Calculated properties

AlSb (space group F-43m) doped with 2.7×10²⁰ cm⁻³ C occupying 1.56% of the Al sublattice, periodic array of neutral dopants, at the undoped r2SCAN+rVV10 lattice, no spin-orbit coupling
functional: LAK on r2SCAN geometries
remark: not checked against measurements
shift of the valence band edge on doping (aligned at the host's cores): 0.004 eV
spectral weight kept by the valence band edge: 98 %
share of the valence band edge on C: 0.3 %
spin splitting of the valence band edge (minority minus majority): 0.007 eV
shift of the conduction band edge on doping (aligned at the host's cores): -0.007 eV
spectral weight kept by the conduction band edge: 82 %